Calculated properties

We ran PBEsol on HfIn3N4 [Pm-3m] (+1.6% biaxial strain in the (110) plane, other dimensions held) and found that its D(E) averaged from about 0.2 eV below to about 0.2 eV above EF is 0.269 states/eV per atom, its strain energy Es is 7.891 meV per atom and its average of the two in-plane principal stresses (tension taken as positive) is 6.099 GPa.
We ran LDA on AgCo2Si2 [P4/mbm, #127] and found that its D(E) averaged from about 0.2 eV below to about 0.2 eV above EF is 0.320 states/eV per atom.
When Pd2Si3 [P63/mmc, #194] (on the lattice of Ni2Si3) is calculated with r2SCAN+rVV10, the D(E) averaged from about 0.2 eV below to about 0.2 eV above EF is 0.202 states/eV per atom.
When ordered Sn0.25Si0.25Ge0.5 [R3m, #160] is calculated with TM, the D(E) averaged from about 0.2 eV below to about 0.2 eV above EF is 0.061 states/eV per atom.